The band of the symmetric N-C stretch of CH3 bonded to N (mixed with the rock of CH3 bonded to N; 2 modes per cell) at the reacting site after the step Si-H* + HfCp(NMe2)3 → Si-Hf(C5H5)(NMe2)2* + HNMe2 on H-terminated Si(100)-(2×1) (one H per dimer atom) (A_cell = 1.2 nm²) was studied in r2SCAN+rVV10 (remark: not checked against measurements; this method's intensities are noisy on Si and Ge, and weak ones by twofold or more; the product may have lower forms), where its infrared band strength per cell for out-of-plane polarisation equals 4.3 km/mol. Within r2SCAN+rVV10, the band of the O-H stretch of hydrogen-bonded OH bonded to Si (the 2nd highest in wavenumber of 3 such; one mode per cell) at the reacting site before the step O-H* + HfCl4 → O-HfCl3* + HCl on amorphous SiO₂ surface carrying 4.1 × 10¹⁴ OH/cm² (A_cell = 1.5 nm²) (remark: not checked against measurements; one small patch, and a learned potential made the glass) is found to have an infrared band strength per cell for out-of-plane polarisation of 0.2 km/mol.